Calculated properties

DFT (PBEsol) gives the band of the Al-O stretch of OH bonded to two Al and Ru (2 modes per cell) at the reacting site after the step Ru(dmbd)(CO)3 → Ru(dmbd)(CO)2* + CO (dmbd = 2,3-dimethylbutadiene) on α-Al₂O₃(0001) (hydroxylated, bridging OH: 15.3 nm⁻²) (slab model with a cell area of 1.4 nm²) (remark: such values missed their lab check in r2SCAN+rVV10; the product may have lower forms) an intensity-weighted ⟨ν̃_harm⟩ of 585 cm-1.
r2SCAN+rVV10 predicts that the band of the symmetric Co-Mo stretch of Mo bonded to three Cl, five Co and O (mixed with the motion of the slab's own bonds; one mode per cell) at the reacting site after the step MoOCl4 → MoOCl3* + Cl* on bare Co(0001) (0.8 nm² cell) (remark: such values missed their lab check in r2SCAN+rVV10; the product may have lower forms; less sure, as it couples to atoms that were held) has a band position (harmonic approximation) of 309 cm-1.
RPBE at r2SCAN's lattice predicts that La_Hf-C_O in polar orthorhombic HfO₂ in Pca2₁, No. 29 (charge -1, at a 4-fold site of O, C1 symmetry, local vibrational mode: the only one, an asymmetric Hf-C-Hf stretch) (remark: its lab check passed, but had no case like this) has a harmonic wavenumber ν̃ of 870 cm-1.
rev-vdW-DF2 predicts that the band of the O-H stretch of hydrogen-bonded OH bonded to Si (one mode per cell) at the reacting site after the step Zr-O-H* + Hf(NMe2)4 → Zr-O-Hf(NMe2)3* + HNMe2 (earlier: ZrCl4 binds at O-H and loses Cl as HCl, then H2O replaces the grafted group's Cl with OH, releasing HCl (three times)) on α-cristobalite SiO₂(101) slab bearing 4.9 single silanols (≡Si-OH) per square nanometer of surface (slab model with a cell area of 1.6 nm²) (remark: such values missed their lab check in r2SCAN+rVV10; the product may have lower forms) has a band position (harmonic approximation) of 1905 cm-1.
r2SCAN+rVV10 gives the band of the symmetric W-F stretch of F bonded to Ru and W (one mode per cell) at the reacting site before the step WF4* → WF3* + F* (earlier: WF6 dissociates at its bond to F, then the fragment gives F to the face) on uncovered (0001) face of ruthenium (slab model with a cell area of 1.0 nm²) (remark: such values missed their lab check in r2SCAN+rVV10) a band position (harmonic approximation) of 553 cm-1.
r2SCAN+rVV10 predicts that the band of the Hf-N stretch of N bonded to two C and Hf (one mode per cell) at the reacting site after the step Hf(NEtMe)4 → Hf(NEtMe)3* + NEtMe* on bare Ge(100), with buckled dimers (p(2×2)) (1.3 nm² cell) (remark: the product may have lower forms) has a band position (harmonic approximation) of 534 cm-1 and a vibrational wavenumber in the harmonic approximation with hydrogen exchanged for deuterium of 476 cm-1.
rev-vdW-DF2 predicts that the band of the W-F stretch of F bonded to W (one mode per cell) at the reacting site before the step WF4* → WF3* + F* (earlier: WF6 dissociates at its bond to F, then the fragment gives F to the face) on uncovered (110) face of molybdenum (slab model with a cell area of 1.1 nm²) (remark: such values missed their lab check in r2SCAN+rVV10) has a band position (harmonic approximation) of 637 cm-1.
rev-vdW-DF2 predicts that the band of the rock of CH3 bonded to Si (the 3rd highest in wavenumber of 3 such; one mode per cell) at the reacting site after the step Si-H* + SiMe3(NMe2) → Si-SiMe3* + HNMe2 on (2×1)-reconstructed Si(100) surface with each dimer atom capped by a single H (slab model with a cell area of 1.2 nm²) (remark: the product may have lower forms) has a band position (harmonic approximation) of 663 cm-1.
r2SCAN+rVV10 predicts that the band of the bend of NH bonded to three Ga (the higher in wavenumber of 2 such; one mode per cell) at the reacting site before the step N-H* + HfCl4 → N-HfCl3* + HCl on GaN(101̄0) slab with a single H adsorbed on every top-layer N and a single NH₂ on every top-layer Ga (slab model with a cell area of 1.0 nm²) has a band position (harmonic approximation) of 1034 cm-1 and a vibrational wavenumber in the harmonic approximation with hydrogen exchanged for deuterium of 772 cm-1.
RPBE at r2SCAN's lattice predicts that Mo_In-Al_In in cubic In₂O₃ (charge +3, C1 symmetry, local vibrational mode: the 2nd highest of 3 found about its light atoms, mostly of atoms other than the defect's Al, in a phonon gap) (remark: its lab check passed, but had no case like this; the structure may be metastable in r2SCAN; further local modes may be missing) has a harmonic wavenumber ν̃ of 278 cm-1.
rev-vdW-DF2 gives the band of the torsion of CH3 bonded to N (mixed with the skeletal bend at Hf bonded to three N and Si; rock of CH3 bonded to N; 4 modes per cell) at the reacting site after the step Si-H* + Hf(NMe2)4 → Si-Hf(NMe2)3* + HNMe2 on (0001) face of 4H-SiC with each surface silicon capped by a single hydrogen atom (slab model with a cell area of 1.0 nm²) (remark: the product may have lower forms) an intensity-weighted ⟨ν̃_harm⟩ of 342 cm-1.
DFT (PBEsol) predicts that the band of the twist of CH2 bonded to C and N (mixed with the rock of CH3 bonded to C; the lower in wavenumber of 2 such; one mode per cell) at the reacting site before the step O-H* + O-SiH2(NEt2)* → (O)2SiH2* + HNEt2 (earlier: SiH2(NEt2)2 binds at O-H and loses NEt2 as HNEt2) on a-InGaZnO₄ terminated by OH at an areal density of 6.9 nm⁻² (slab model with a cell area of 1.2 nm²) (remark: such values missed their lab check in r2SCAN+rVV10; one small patch, and a learned potential made the glass) has a band position (harmonic approximation) of 1260 cm-1.
DFT (r2SCAN) predicts that P_In-P_In in zinc-blende InP (charge -2, C1 symmetry, local vibrational mode: the 9th highest of 10 found about its light atoms, shared by the defect's P and P, in a phonon gap) (remark: its lab check passed, but had no case like this; further local modes may be missing) has a harmonic wavenumber ν̃ of 222 cm-1.
DFT (r2SCAN) predicts that N_O-B_Mg in rock-salt MgO (charge 0, Cs symmetry, local vibrational mode: the 3rd highest of 4) (remark: its lab check passed, but had no case like this) has a harmonic wavenumber ν̃ of 817 cm-1, a harmonic frequency ω with nitrogen-15 substituted for the defect's nitrogen-14 atom of 809 cm-1 and a harmonic wavenumber ν̃ after ¹¹B → ¹⁰B isotope substitution of the defect boron atom of 822 cm-1.
rev-vdW-DF2 gives the band of the antisymmetric Si-N stretch of NH bonded to two Si (one mode per cell) at the reacting site after the step N-H* + SiPh(OMe)3 → N-SiPh(OMe)2* + MeOH on (0001) face of beta-Si₃N₄ carrying 6.0 NH₂ sites and 6.0 NH sites per nm² (slab model with a cell area of 1.5 nm²) (remark: such values missed their lab check in r2SCAN+rVV10; the product may have lower forms) a band position (harmonic approximation) of 957 cm-1.
r2SCAN+rVV10 predicts that a gain peak (mostly the umbrella of CH3 bonded to two Rh) in the infrared difference spectrum (after less before, reacting groups only, field normal to the surface, 20 cm-1 line width) of the step AlMe3 → AlMe2* + Me* on uncovered (111) face of rhodium (slab model with a cell area of 1.0 nm²) (remark: such values missed their lab check in r2SCAN+rVV10; the product may have lower forms) has a band position (harmonic approximation) of 1328 cm-1.
DFT (PBEsol) predicts that the band of the Mo-O stretch of O bonded to Mo (the lower in wavenumber of 2 such; one mode per cell) at the reacting site after the step S-H* + MoO2Cl2 → S-MoO2Cl* + HCl on H₂S/zb-ZnS(110) (one molecule per top-layer Zn, 1/3 dissociated into SH and H) (slab model with a cell area of 1.2 nm²) (remark: the product may have lower forms) has a band position (harmonic approximation) of 909 cm-1.